We ran M06 on tetragonal CTe$_2$ (P4$_2$/mnm, tetragonal) and found that its calculated smallest direct gap is 2.835 eV.
When monoclinic TiRu$_2$Al$_5$ intermetallic (Cm, monoclinic) is calculated with HSE06 hybrid DFT, the calculated band gap is 0.00 eV.
We ran PET-OMat-S (machine-learned potential) on rhombohedral tin silicide SnSi$_5$ (R32, rhombohedral) (on the lattice of GeSi5) and found that its elastic constant C44 is 39.95 GPa, its Poisson's ratio (Hill average) is 0.296, its longitudinal speed of sound in a polycrystal is 6.795 km/s, its transverse speed of sound in a polycrystal is 3.655 km/s and its elastic Debye temperature is 441.1 K.
When tetragonal Ag$_2$ZnSiTe$_4$ (I$\bar{4}$, tetragonal) is calculated with TASK, the hole mass (harmonic mean over directions) is 0.287 m_e.
When rhombohedral lead tin cadmium telluride Pb$_2$SnCdTe$_4$ (R3m, rhombohedral) (R3m order with 20% unlike pairs) is calculated with MS-B86bl (remark: doubtful: it includes the strain energy of another functional's geometry), the energy relative to the R-3m order is 1.733 meV/atom.
We ran DFT (PBEsol) on orthorhombic ordered Ta$_{1.5}$Nb$_{1.5}$W$_2$Mo$_2$ (Amm2, orthorhombic) (Amm2 order with 50% unlike pairs) and found that its formation energy is -0.07 eV per atom.
We ran DFT-LDA on tetragonal VBAsO (P4/nmm, tetragonal) and found that its density of states within about 0.2 eV of the Fermi level is 0.494 states/eV per atom, its spin polarisation near the Fermi level is 77.00 % and its largest spin moment on one atom is 2.181 μB.
When chalcopyrite AgAlS$_2$ (I$\bar{4}$2d, tetragonal) (+2% biaxial strain in the (100) plane) is calculated with PBEsol+D3, the energy relative to the unstrained cell is 3.366 meV/atom and the mean in-plane stress, positive in tension is 1.225 GPa.
We ran HSE06 hybrid DFT on tetragonal PbGeP$_2$ (I$\bar{4}$2d, tetragonal) and found that its calculated band gap is 0.29 eV.
We ran DFT (PBEsol) on trigonal PtAgB$_2$F$_8$ (P$\bar{3}$m1, trigonal) and found that its volume is 14.2 Å³ per atom.
We ran HSE12s on monoclinic C$_2$N$_2$O$_6$S$_2$ (C2/c, monoclinic) (at 6 GPa) and found that its calculated smallest direct gap is 5.464 eV.
When tetragonal rubidium technetium oxide Rb$_3$TcO$_4$ (I$\bar{4}$2m, tetragonal) (+1% uniaxial strain along [100]) is calculated with MACE-MPA-0 (machine-learned potential), the energy relative to the unstrained cell is 0.297 meV/atom and the uniaxial stress, positive in tension is 0.427 GPa.
When monoclinic ordered GaSb$_{0.25}$As$_{0.75}$ (Pm, monoclinic) is calculated with GW (G₀W₀@r²SCAN), the calculated band gap is 0.62 eV. In experiments on GaSb0.25As0.75 (alloy, F-43m), the band gap is 1.08 eV (film, 300 K, photoemission).
When tetragonal SrAg$_3$Ga intermetallic (I4mm, tetragonal) is calculated with GAM, the density of states within about 0.2 eV of the Fermi level is 0.508 states/eV per atom.
When orthorhombic Ti$_4$PtNiAl$_6$ intermetallic (Imm2, orthorhombic) is calculated with HSE06 hybrid DFT, the calculated band gap is 0.00 eV.
We ran HSE06 hybrid DFT on Be4CdTe5 (I-4m2) and found that its calculated smallest direct gap is 2.529 eV, its hole mass (harmonic mean over directions) is 0.337 m_e and its median energy of the optical transitions is 5.805 eV.
We ran r2SCAN meta-GGA on cubic chromium gold selenide Cr$_2$AuSe$_4$ (Fd$\bar{3}$m, cubic) (spins up-up-down-down) and found that its largest spin moment on one atom is 2.810 μB and its energy relative to the parallel start is 98.78 meV per Cr atom.
When tetragonal NaAlSiO$_4$ (I$\bar{4}$, tetragonal) (on the lattice of AgAlSiO4) is calculated with DFT (PBEsol), the mean distance to the nearest neighbour is 1.758 Å and the mean distance from the Na site to its 4 nearest neighbours is 2.379 Å.
We ran OFR2 on hexagonal barium platinum iridium antimonide Ba$_2$PtIrSb$_2$ (P$\bar{6}$m2, hexagonal) and found that its formation energy is -0.80 eV per atom.
When CN (Pnnm) is calculated with r2SCAN meta-GGA (remark: doubtful: the k-points may have missed a band edge, or a crossing of bands), the electron effective mass is 0.92 electron masses.
When trigonal K$_2$SrPbSn$_2$O$_7$ (P3, trigonal) is calculated with vdW-DF3-opt1 (remark: doubtful), the hole mass (harmonic mean over directions) is 5.460 m_e.
We ran DFT (PBEsol) on tetragonal Sr$_2$Au$_3$ZnGa$_4$ intermetallic (P$\bar{4}$m2, tetragonal) and found that its lowest optical phonon at the zone centre (negative if imaginary) is 22.36 cm⁻¹.
We ran DFT (PBEsol) on tetragonal ordered InAs$_{0.875}$Sb$_{0.125}$ (P$\bar{4}$m2, tetragonal) and found that its shear modulus (Hill average) is 24.90 GPa, its Young's modulus (Hill average) is 64.69 GPa, its elastic constant C11 is 91.71 GPa, its elastic constant C12 is 26.67 GPa, its elastic constant C13 is 42.82 GPa and its elastic constant C33 is 75.01 GPa.
We ran r2SCAN meta-GGA on rhombohedral Nb$_3$Ru$_4$In intermetallic (R$\bar{3}$m, rhombohedral) (-0.75% biaxial strain in the (0001) plane) and found that its density of states within about 0.2 eV of the Fermi level is 0.976 states/eV per atom, its energy relative to the unstrained cell is 1.907 meV/atom and its mean in-plane stress, positive in tension is -2.770 GPa.